According to rev-vdW-DF2, the Langmuir–Hinshelwood step RuF5* + AlH2* → RuF4* + AlH2F* on Ru(0001) (remark: this method puts whole depositions too far uphill) has an energy change of the surface reaction, each species adsorbed on its own of -2.19 eV. At the r2SCAN ΔSCF on r2SCAN+rVV10 geometries level, an N atom (in Cl3H2NTa; bonded to 2 H and Ta) of the adsorbed product of the step N-TaCl4* + NH3 → N-TaCl3(NH2)* + HCl (earlier: TaCl5 binds at N-H and loses Cl as HCl) on β-Si3N4(0001) with 6.0 NH2 and 6.0 NH per nm² (coverage 0.67 per nm²) (remark: not checked against measurements; the product may have lower forms) shows a ΔE_B(N 1s) relative to N bound to 3 H in NH3(g) of -4.02 eV, a N 1s CLS in the initial-state approximation, relative to N bonded to 3 H in an isolated NH3 molecule of -1.25 eV and a final-state contribution to the N 1s core-level shift relative to N bonded to 3 H in gas-phase NH3 of -2.77 eV. According to ωB97M-V//ωB97X-D3(BJ), the gas-phase ion-pair formation e⁻ + Mg(iPr-amd)2 → Mg(iPr-amd)⁺ + iPr-amd⁻ + e⁻ (iPr-amd: N,N'-diisopropylacetamidinato) (remark: not checked against measurements) has a 0 K thermochemical limit for the reaction of 8.33 eV. At the r²SCAN level, an O vacancy with added N near the interface of amorphous HfO2 on amorphous In2O3 (1.0 Å into the amorphous HfO2 from interface 1) (remark: one site in one model; shallow levels aren't counted; includes a wider rearrangement of the stack) shows a lowest-formation-energy charge state with the Fermi level at the valence band edge of amorphous In2O3 of 4 e and an equilibrium defect charge in the n-type limit, E_F = E_C of amorphous In2O3 of -1 e.